Calculated properties

Crystal; Symmetry; System; Functional; Remark; Electron work function [eV]
(0 1 0) As1 Sc3 Te2 surface; C2/c, No. 15; 12.0 Å thick; HSE06; -; 3.31
(101̄1) Al1 Fe3 Ge1 surface; R3̄m, No. 166; 4.2 Å thick; HSE06; doubtful; 4.40
(1 1 0) Cu2 Ga1 Ti1 surface; Fm3̄m, No. 225; 4.2 Å thick; HSE06; -; 4.18
(1 0 0) Ag3 Cu1 In1 surface; Pnma, No. 62; 7.0 Å thick; LDA; -; 4.47
Ge1 Hf1; -; (001)-cut slab, thickness ~10 Å, Pb replacing the outermost Ge atoms; HSE06; -; 3.99
SrNbO3; R-3c; (11-20) surface, 8.5 Å film; GGA-PBEsol; -; 2.84
Nb1 Ni2 Se1 Te2; P2₁/m, No. 11; 2D sheet, number of layers: 1; r2SCAN+rVV10; -; 4.83
(1 1 0) Ba4 In1 Mg1 surface; P4/mmm, No. 123; 9.0 Å thick; EV93; -; 2.28